First-principles data

crystal, system, functional, remark, ⁷¹Ga QCC (C_Q) [MHz]
"InGaZnO₄ (amorphous, quench rate = 270 K/ps)", "Ga atom (bonded to 5 O; 2.57 Å from the defect) at interstitial H (charge -1; as a hydroxyl; nearest metals Ga at 2.5 Å, Ga at 2.6 Å, Zn at 2.6 Å, In at 2.7 Å and Ga at 2.8 Å)", LAK on r2SCAN geometries, "such values missed their lab check; a learned potential made the glass; it may ionize in a larger cell; metals trap two of the electrons, and in HSE06 such forms are almost never as stable as charge +1; includes a lasting rearrangement of the glass", 28.0